First-principles data

the study of doping limits (r²SCAN, against HSE06's band edges) gives SnHgAg₂Te₄ (space group I4̄2m) a CBM energy minus n-type Fermi-level pinning energy of -0.26 eV and an E_pin(p-type) − E_VBM of -0.02 eV.
the study of doping limits (r²SCAN, against HSE06's band edges) predicts that Al₂BeSiN₄ (space group I4̄2m) has a CBM energy minus n-type Fermi-level pinning energy of 0.22 eV and an E_pin(p-type) − E_VBM of 2.49 eV.
the study of doping limits (r²SCAN, against HSE06's band edges) predicts that pyrite PtP₂ has a CBM energy minus n-type Fermi-level pinning energy of -0.64 eV, an E_pin(p-type) − E_VBM of -1.22 eV and a doping limit (lesser of n-type and p-type) of -1.22 eV.
the study of doping limits (r²SCAN+rVV10, against HSE06's band edges) predicts that Ag2ZnSiTe4 (space group I-42m) has a CBM energy minus n-type Fermi-level pinning energy of 0.71 eV and an E_pin(p-type) − E_VBM of -0.12 eV.